Simulation summary

## α-cristobalite SiO2(101) with single silanols (one OH per surface Si) at 4.9 per nm², reaction Zr-O-H* + HfCl4 → Zr-O-HfCl3* + HCl (next cycle's ligand exchange; following O-H* + ZrCl4 → O-ZrCl3* + HCl and then O-ZrCl3* + H2O → O-ZrCl2(OH)* + HCl and then O-ZrCl2(OH)* + H2O → O-ZrCl(OH)2* + HCl and then O-ZrCl(OH)2* + H2O → O-Zr(OH)3* + HCl; the grafted Zr is bonded to one O and one OH of the surface), 1.63 nm² slab cell
r²SCAN+rVV10 results
d(H–Cl) at the TS (bond formed): 1.33 Å
d(Hf–O) at the TS (bond formed): 2.13 Å
TS bond length of the O–H bond that is cleaved: 1.79 Å
TS bond length of the Hf–Cl bond that is cleaved: 2.75 Å
lower-bound estimate of the transition structure's imaginary frequency: 136 cm^-1